Simulation summary

crystal	symmetry	case	functional	remark	electron band mass [mₑ]
Na2Ta4O11	R-3c	-	r²SCAN	-	1.74
ordered GaP₀.₂As₀.₈	Cm, #8	-	r²SCAN	-	0.07
GaAl4Sb5	Cm	-	PBE	doubtful	0.06
GaAl5N6	R3	-	PBEsol	-	0.28
PbHgSSe	P3m1, #156	-	LDA	-	0.13
ordered Ge₁.₅Si₁.₅N₄	P6̄, #174	biaxially strained by +1.5% in the (0001) plane, cell otherwise fixed	PBE	-	0.34
K₄OI₂	I4/mmm, #139	biaxially strained by +2% in the (100) plane, cell otherwise fixed	PBE	doubtful: the differences between the cells may be largely numerical noise or rounding	0.35
Cd₆S₅Se	P3m1, #156	-	LDA	-	0.08
tin monoxide	Pmn2₁, #31	+1% uniaxial strain parallel to [001]	revPBE+D3(BJ)	doubtful: it relaxed to a cell whose proportions differ from the given one's by over 8%	0.28
Mg₂ZnO₃	P3̄m1, #164	+3% uniaxial deformation along [0001], cell otherwise fixed	PBE	-	0.29
T2-MgAl₂C₂	-	-	GLLB-SC	-	0.39
TiSnSi2O8	Pmmm	-	PBE	-	0.83